Calculated properties

Crystal, Symmetry, System, Theory, Remark, Result
BiRhSe, P2_13, free carriers (electrons), r²SCAN + SOC, "The undoped crystal's own electrons and holes change the coefficient by 10 μV/K or more up to 10¹⁸ per cm³ at 300 K, up to 10²⁰ at 600 K and up to 10²⁰ at 900 K, and the second set's often at heavier doping and lower temperature too. Those values, of which some even have their sign reversed, hang on the gap, and on giving electrons and holes the same relaxation time. r2SCAN usually makes a gap too narrow. HSE06 gives these bands a gap of 0.54 eV", Seebeck coefficient at 900 K (doping 1e+18 per cm³) 44 μV/K; Seebeck coefficient at 900 K (doping 1e+19 per cm³) 19 μV/K; Seebeck coefficient at 900 K (doping 1e+20 per cm³) -187 μV/K; Seebeck coefficient at 900 K (doping 1e+21 per cm³) -182 μV/K
GaSi3C3N, Pm, free carriers (electrons), HSE06 + SOC, -, Seebeck coefficient at 900 K (doping 1e+18 per cm³) -593 μV/K; Seebeck coefficient at 900 K (doping 1e+19 per cm³) -396 μV/K; Seebeck coefficient at 900 K (doping 1e+20 per cm³) -210 μV/K; Seebeck coefficient at 900 K (doping 1e+21 per cm³) -97 μV/K
NdSeF, P4/nmm, mobile holes (h⁺), HSE, -, Seebeck coefficient at 900 K (doping 1e+18 per cm³) 674 μV/K; Seebeck coefficient at 900 K (doping 1e+19 per cm³) 476 μV/K; Seebeck coefficient at 900 K (doping 1e+20 per cm³) 280 μV/K; Seebeck coefficient at 900 K (doping 1e+21 per cm³) 108 μV/K
AgHg2AlS4, I-42m, free carriers (electrons), HSE06 + SOC, -, Seebeck coefficient at 900 K (doping 1e+18 per cm³) -414 μV/K; Seebeck coefficient at 900 K (doping 1e+19 per cm³) -224 μV/K; Seebeck coefficient at 900 K (doping 1e+20 per cm³) -81 μV/K